NiAs-type molybdenum mononitride, (11-20)-plane biaxial strain: -1.5% | DFT (LDA) | N(E) within ~0.2 eV of EF 0.458 states/eV per atom | average Fermi velocity 6.987 10⁵ m/s
tetragonal As3 In4 P1 (#121) | MACE-MPA-0 (machine-learned potential) (remark: without LO-TO splitting) | highest phonon wavenumber at q = 0 (without LO–TO splitting) 296 cm^-1
hexagonal tungsten monophosphide (#187) | rSCAN | E_form -0.46 eV atom⁻¹
Ti5Nb2N7 (C2/m), C2/m order with 48% unlike pairs | PET-OMat-S (machine-learned potential) | volume 10.0 Å³/atom
tetragonal Br2 Cs1 I1 Sn1 (#123), under uniaxial strain of +2% in the [110] direction | DFT (PBEsol) | volume 41.6 Å³/atom
trigonal C3 Hf1 Mo1 Ta1 (#164) | DFT (r2SCAN) | unit cell dimension a 3.179 Å | cell parameter along the c axis 15.48 Å | volumetric mass density 12.05 g/cc | ⟨dNN⟩ 2.224 Å | shortest C–neighbor distance in the first coordination shell 2.177 Å | d_max from C to its first coordination shell 2.310 Å
MoVSe4 (Cmmm) | DFT (PBE) | N(E) within ~0.2 eV of EF 0.878 states/eV per atom | DOS spin polarization near EF 11.52 % | max. atomic spin moment ms 0.481 μB
Ni3Cu3Sn2 (Pm), +1.5% uniaxial strain along [001], other dimensions held | RPBE | N(E) within ~0.2 eV of EF 0.522 states/eV per atom